Computed values

Calculations on IrLi2O4 (C2/m) with HSE yield a theoretical bandgap energy of 1.07 eV.

Calculations on BeGeSb2 (I-42d) with HSE yield a theoretical bandgap energy of 0.51 eV.